Computed values

formula  symmetry  theory  result
Cs2InCl5  I4mm  r²SCAN+D4  min. optical phonon freq. at Γ (imag. as negative) 31.34 cm^-1; mean electronic dielectric constant ε∞ 2.524; zero-frequency electronic refractive index (directional average) 1.589; birefringence (ne − no) -0.036
Ti4NiAg  Cmmm  r2SCAN meta-GGA  average volume per atom 15.8 Å^3/atom
HfPdNi2Ge2  P4mm  PET-OMat-S (machine-learned potential)  incompressibility 152 GPa
cubic Co4MnFe3  Im-3m, cubic  GGA-PBEsol  polycrystalline Poisson's ratio ν (Hill average) 0.275; polycrystalline longitudinal elastic wave velocity vl 6.554 km s⁻¹; aggregate shear-wave velocity VS 3.651 km s⁻¹; elastic-constant Debye temperature TD 542.8 K